Calculated properties

* monoclinic CaYCuSe₃ [P2₁/m]: r2SCAN minimum Cu–Se interatomic distance 2.48 Å, minimum Y–Se interatomic distance 2.81 Å, minimum Ca–Se interatomic distance 3.00 Å
* tetragonal La₃Ru₂Zn [P4/mmm]: r2SCAN per-atom electron population of the occupied La(5d) states 2.3, La 5d-band center vs. E_F (occupied states) -2.04 eV, per-atom electron population of the occupied La(4f) states 0.2, La 4f-band center vs. E_F (occupied states) -1.43 eV, per-atom electron population of the occupied Ru(4d) states 7.4, Ru 4d-band center vs. E_F (occupied states) -1.68 eV
* tetragonal CdNi₂F₆ [P4₂/mnm]: r2SCAN+U volume per atom 12.4 Å³/atom
* monoclinic N₂O₄ [P2₁/c]: r2SCAN+rVV10 band gap pressure coefficient -99.8 meV/GPa, computed bandgap volume deformation potential α_V 1.30 eV, computed slope of the minimum direct gap vs. ln(V/V_0) 1.29 eV, bulk modulus of elasticity 13.0 GPa; vs observed: N2O4 (ionic nitrosonium nitrate, orthorhombic, Pna21): bulk modulus = 42.3 GPa (298 K, Vinet fit, extrapolated to zero pressure, X-ray diffraction compression)
* monoclinic Sr₂BiCrO₆ [C2/m]: r2SCAN+U N_v at 300 K 5.4e+19 cm⁻³, valence-band separation E_v1 − E_v2 within the VBM spin channel 0.26 eV, separation of the valence-band edges of the two spin channels 1.00 eV
* tetragonal BaPtGa₆ [P4/mmm]: r2SCAN real dielectric function ε_1(633 nm) -5.0, imaginary part of the dielectric constant at a wavelength of 633 nm 20
* tetragonal MgAg₄Al₂ [I4/mmm]: r2SCAN reflectivity (450 nm) 66 %, reflectivity (550 nm) 71 %, reflectivity (633 nm) 69 %, reflectivity (650 nm) 68 %
* Er2MoO6 [C2/c]: r2SCAN shifted to the HSE06 gap b-axis refractive index at 589 nm 2.14, index of refraction at 589 nm for light polarized 5° from the c-axis 2.21, n(589 nm) nearly ⊥ bc 2.26
* orthorhombic NbCrFe [Imma]: r2SCAN ρλ along the worst axis 23.1 ×10⁻¹⁶ Ω m²
* monoclinic SrSc₂O₄ [C2/c]: r2SCAN elastic stiffness constant C46 0.6 GPa
* monoclinic Ti₄CoNiAs₂ [Pm]: r2SCAN elastic stiffness constant C46 8.8 GPa
* orthorhombic Y₆Cu₅Zn [Cmmm]: r2SCAN volume per atom 21.1 Å³/atom
* orthorhombic Cu₂SiSe₃ [Cmc2₁]: r2SCAN with spin–orbit coupling VB spin splitting 6 meV, conduction-electron spin splitting 0.00 meV, SOC-induced spin-splitting parameter α (conduction band) 0.09 eV Å
* orthorhombic CrRhAs₂ [Pmc2₁]: r2SCAN mean Bader charge on chromium atoms 0.93 e, mean Bader charge on rhodium atoms -0.11 e, mean Bader charge on arsenic atoms -0.41 e
* triclinic C₁₆H₂₂N₈NiO₁₀ [P1̄]: r2SCAN+rVV10 mean Bader charge on nickel atoms 1.37 e, mean Bader charge on carbon atoms 0.38 e, mean Bader charge on oxygen atoms -1.27 e, mean Bader charge on nitrogen atoms -0.46 e, mean Bader charge on hydrogen atoms 0.41 e
* triclinic CuAsBrCl₆ [P1]: r2SCAN+U+rVV10 main component V_zz of the EFG tensor at Cu -11.5 ×10²¹ V/m², copper electric field gradient (EFG) asymmetry parameter 0.25, Cu quadrupolar coupling magnitude 60.9 MHz, highest ν_NQR(Cu) 30.8 MHz, main component V_zz of the EFG tensor at As -16.2 ×10²¹ V/m², arsenic electric field gradient (EFG) asymmetry parameter 0.62